First-principles data

formula, space group, system, functional, remark, result, expt.
W2C, I4/mcm, -, r2SCAN meta-GGA, -, volume 11.9 Å³/atom, -
O4SiZn2 phase III, -, "+1% biaxial strain in the (010) plane, other dimensions held", r2SCAN meta-GGA, -, lowest optical phonon at the zone centre (negative if imaginary) 68.71 cm⁻¹; mean electronic relative permittivity 2.984; long-wavelength refractive index (mean over directions) 1.727, unstrained O4SiZn2 (willemite): refractive index = 1.691 (natural mineral)
Ag2CdSnTe4, "I-42m, No. 121", -, GGA-PBEsol, -, shear modulus (Hill average) 13.41 GPa; Young's modulus (Hill average) 36.56 GPa; elastic constant C11 55.40 GPa; elastic constant C12 39.28 GPa; elastic constant C13 39.30 GPa; elastic constant C33 55.03 GPa, -
Mg4O8SiSn, "I-4, No. 82", -, r2SCAN+D3(BJ)-ATM, -, mean electron mass 0.40 m_e, -
ordered FeSi0.75Ge0.25, "Im-3m, No. 229", -, GGA-PBEsol, -, volume 10.6 Å³/atom, -
CaLi2S2, "P-3m1, No. 164", -, PBEsol+D3(BJ), -, calculated smallest direct gap 3.958 eV, -
CN, Pnnm, -, HSE06 hybrid DFT, -, calculated band gap 5.36 eV, -
YSbO3, R3m, -, vdW-DF-C09, -, volume 17.4 Å³/atom, -
Br2ClK3, "P-3m1, No. 164", -, MS2, -, calculated smallest direct gap 5.114 eV, -
F6In2MnZn, "Fm-3m, No. 225", -, LDA+U, -, mean electron mass 0.43 m_e, -
BaO8P2Si, "C2/m, No. 12", -2% uniaxial strain along [010], GGA-PBEsol, -, lowest optical phonon at the zone centre (negative if imaginary) 79.87 cm⁻¹; mean electronic relative permittivity 2.897; long-wavelength refractive index (mean over directions) 1.702, -
rhombohedral perovskite KNbO3, -, +1.5% uniaxial strain along [1-100], r2SCAN meta-GGA, -, "energy relative to the unstrained cell 1.036 meV/atom; uniaxial stress, positive in tension 1.672 GPa", -
Cu5S2SeTe2, "R3m, No. 160", -, GGA-PBEsol, -, volume 20.0 Å³/atom, -
O2Ti(B), "C2/m, No. 12", -, HSE06+BSE, -, binding energy of the lowest direct exciton 0.555 eV; energy of the lowest bright exciton 3.977 eV; refractive index at 589 nm with excitons 2.486, "TiO2 (anatase, I41/amd): refractive index = 2.52 (powder, pigment); TiO2 (rutile, P42/mnm): exciton binding energy = 4 meV"
Mo5NbW2, "I4/mmm, No. 139", -, r2SCAN+SOC, -, energy of formation -0.05 eV/atom, -
C4GeSi3Ta2, "I-4m2, No. 119", -3% biaxial strain in the (110) plane, HSE06 hybrid DFT, doubtful, energy relative to the unstrained cell 19.76 meV/atom, -